Cu2GeS3 in Imm2, r2SCAN structure, axes a < c < b | r²SCAN + SOC (remark: its Fermi surface is small, so slight doping could change this greatly; it has a gap, or nearly one, in some functional, so may be no metal) | mean Fermi velocity 2.29 ×10⁵ m/s
MoSi2-type PdZr2, r2SCAN structure | PBEsol | mean Fermi velocity 5.16 ×10⁵ m/s
ReSi in P213, r2SCAN structure | HSE06 | mean Fermi velocity 4.41 ×10⁵ m/s
GeHfPd in P21/m, r2SCAN structure, axes b < a < c | LAK | mean Fermi velocity 3.24 ×10⁵ m/s
LaZn2 in Imma, r2SCAN structure, axes a < c < b | PBEsol | mean Fermi velocity 3.79 ×10⁵ m/s
CuSiZr in Pnma, r2SCAN structure, axes b < a < c | r2SCAN | mean Fermi velocity 3.92 ×10⁵ m/s
Bi2Nb3S6 in P63/mcm, r2SCAN structure | r2SCAN | mean Fermi velocity 4.14 ×10⁵ m/s
Ni2SbTe2 in P63/mmc, r2SCAN structure | HSE06 (remark: without dispersion, so weakly bound layers or chains may lie too far apart) | mean Fermi velocity 6.64 ×10⁵ m/s
BaAg2As2 in I4/mmm, r2SCAN structure | r²SCAN + SOC | mean Fermi velocity 4.62 ×10⁵ m/s
low-temperature triclinic IrTe2, r2SCAN structure, axes a < b < c | r²SCAN + SOC (remark: without dispersion, so weakly bound layers or chains may lie too far apart) | mean Fermi velocity 5.28 ×10⁵ m/s
BaIn2Rh in Cmcm, r2SCAN structure, axes a < c < b | HSE06 | mean Fermi velocity 6.97 ×10⁵ m/s
PdBi2 in I4/mmm, r2SCAN structure | HSE06 (remark: without dispersion, so weakly bound layers or chains may lie too far apart; the lattice has imaginary phonons at 295 K in one or more functionals) | mean Fermi velocity 11.4 ×10⁵ m/s
spinel CuS4Zr2, r2SCAN structure | r2SCAN | mean Fermi velocity 4.59 ×10⁵ m/s
orthorhombic PW, r2SCAN structure, axes b < a < c | LAK | mean Fermi velocity 4.87 ×10⁵ m/s
Cu9LaMg2 in P63/mmc, r2SCAN structure | HSE06 | mean Fermi velocity 5.69 ×10⁵ m/s
Ir3Si5Y2 in Ibam, r2SCAN structure, axes c < a < b | r²SCAN + SOC | mean Fermi velocity 3.13 ×10⁵ m/s
AlPt3 in Pm-3m, r2SCAN structure | LAK (remark: the lattice has imaginary phonons at 295 K in one or more functionals) | mean Fermi velocity 4.46 ×10⁵ m/s
Y3Ni7B2 in P63/mmc, r2SCAN structure | r²SCAN + SOC | mean Fermi velocity 2.78 ×10⁵ m/s
LaRu3Si2 in P6/mmm, r2SCAN structure | LAK | mean Fermi velocity 4.32 ×10⁵ m/s
LaP2Rh2 in P4/nmm, r2SCAN structure | PBEsol | mean Fermi velocity 3.66 ×10⁵ m/s
CaCuP in P63/mmc, r2SCAN structure | PBEsol (remark: it has a gap, or nearly one, in some functional, so may be no metal) | mean Fermi velocity 3.55 ×10⁵ m/s
Al5W in P6322, r2SCAN structure | r²SCAN + SOC | mean Fermi velocity 8.04 ×10⁵ m/s
β-AlNi, r2SCAN structure | r2SCAN | mean Fermi velocity 7.90 ×10⁵ m/s
GeSbZr in P4/nmm, r2SCAN structure | r2SCAN | mean Fermi velocity 7.50 ×10⁵ m/s
CSnTi2 MAX phase, r2SCAN structure | HSE06 | mean Fermi velocity 6.92 ×10⁵ m/s
Au4CaCd2 in I4/mmm, r2SCAN structure | r2SCAN | mean Fermi velocity 10.2 ×10⁵ m/s
AsCoHf in Pnma, r2SCAN structure, axes b < a < c | r2SCAN (remark: its Fermi surface is small, so slight doping could change this greatly) | mean Fermi velocity 2.56 ×10⁵ m/s
AlNaSi in P4/nmm, r2SCAN structure | PBEsol | mean Fermi velocity 4.82 ×10⁵ m/s
InLaPd2 in P63/mmc, r2SCAN structure | PBEsol | mean Fermi velocity 6.23 ×10⁵ m/s
monoclinic CoSb2 in P21/c, r2SCAN structure, axes b < a < c | r2SCAN | mean Fermi velocity 3.00 ×10⁵ m/s
tetragonal As2BaNi2, r2SCAN structure | r²SCAN + SOC | mean Fermi velocity 4.92 ×10⁵ m/s
W, r2SCAN structure | LAK | mean Fermi velocity 10.5 ×10⁵ m/s